GeO9V3 [Cc] by HSE06 (remark: without scattering by spins) -> lattice thermal conductivity κa at 300 K (Boltzmann transport, HSE06 hybrid functional) 2.20 W/m-K, κ_lat along the b axis at 300 K from the phonon Boltzmann equation in HSE06 1.84 W/m-K, κL along c at 300 K (HSE06, phonon BTE) 1.97 W/m-K, orientation-averaged phonon thermal conductivity at 300 K excluding phonon-isotope scattering (BTE with the HSE06 hybrid functional) 2.06 W/m-K, lattice thermal conductivity (LTC) along the highest-LTC direction, HSE06-BTE, 300 K 2.37 W/m-K
AsLiSr [Pnma] by HSE06 -> lattice thermal conductivity κa at 300 K (Boltzmann transport, HSE06 hybrid functional) 2.29 W/m-K, κ_lat along the b axis at 300 K from the phonon Boltzmann equation in HSE06 3.41 W/m-K, κL along c at 300 K (HSE06, phonon BTE) 1.91 W/m-K, phonon mean free path at 50% cumulative lattice thermal conductivity at 300 K (BTE, HSE06) 16.4 nm, orientation-averaged phonon thermal conductivity at 300 K excluding phonon-isotope scattering (BTE with the HSE06 hybrid functional) 2.55 W/m-K, proportion of heat-carrying phonon scattering due to 4-phonon interactions at 300 K (Peierls-Boltzmann equation, HSE06 hybrid functional) 13.0 %
NiGeO2 [P1] by HSE06 (remark: without scattering by spins) -> lattice thermal conductivity κa at 300 K (Boltzmann transport, HSE06 hybrid functional) 3.33 W/m-K, κ_lat along the b axis at 300 K from the phonon Boltzmann equation in HSE06 5.05 W/m-K, κL along c at 300 K (HSE06, phonon BTE) 3.57 W/m-K, orientation-averaged phonon thermal conductivity at 300 K excluding phonon-isotope scattering (BTE with the HSE06 hybrid functional) 3.94 W/m-K, κL along the highest-κL direction (HSE06, 300 K) 5.78 W/m-K
BiInTe2 [R-3m] by HSE06 (remark: without scattering by electrons) -> lattice thermal conductivity κa at 300 K (Boltzmann transport, HSE06 hybrid functional) 1.05 W/m-K, κ_lat along the b axis at 300 K from the phonon Boltzmann equation in HSE06 1.05 W/m-K, κL along c at 300 K (HSE06, phonon BTE) 0.75 W/m-K, orientation-averaged phonon thermal conductivity at 300 K excluding phonon-isotope scattering (BTE with the HSE06 hybrid functional) 0.95 W/m-K, lattice thermal conductivity (LTC) along the highest-LTC direction, HSE06-BTE, 300 K 1.05 W/m-K